Simulation summary

Ti5Co7 in P-3m1, (10-10) surface, 12.4 Å film / r²SCAN (remark: doubtful) / magnetization M: 0.42 μ_B/atom
(110)-oriented tetragonal Sc3CoZn2 surface in P4/mmm, 9.0 Å film / r²SCAN / magnetization M: 0.02 μ_B/atom
(111)-oriented cubic K2VBr6 surface in Fm-3m, 5.9 Å film / BEEF-vdW / magnetization M: 0.11 μ_B/atom
orthorhombic NpAl4 in Imma / r²SCAN (remark: not the ground state) / magnetization M: 0.81 μ_B/atom
monoclinic Cr2Ag2SbS6 in C2/m / LDA / magnetization M: 0.45 μ_B/atom
tetragonal CeRuAsO in P4/nmm / MS-B86bl / magnetization M: 0.18 μ_B/atom
tetragonal MgMnP in P4/nmm / GGA-PBEsol / magnetization M: 0.54 μ_B/atom
(010)-oriented orthorhombic ordered VTa0.5Nb0.5O4 surface in Immm, 9.8 Å film / HSE / magnetization M: 0.33 μ_B/atom